Calculated properties

α-cristobalite SiO2(101) surface with 4.9 single silanol groups per nm², C atom (in a molecule with no bond to the surface; bonded to 2 H, C and S; one of 2 alike) of intact adsorbed Et2S, surface coverage 0.61 nm⁻² by PBEsol ΔSCF on r²SCAN+rVV10 geometries (remark: not checked against measurements) => core-level C 1s binding-energy shift (relative to C bonded to 2 H, C and S in gaseous Et2S) -0.38 eV